Simulation summary

formula, case, theory, remark, width of a shear domain wall in the Frenkel–Kontorova model [nm]
bilayer of WSSe (S-W-Se from the bottom) over WSSe (Se-W-S from the bottom) along the sliding path from AbA BcB to AbA CaC, "biaxial strain ε = -4%, site order: bottom to top, uppercase = anion", optB86b-vdW, the same calculation in r2SCAN+rVV10 missed its lab check; sensitive to the choice of valence shells, 4.86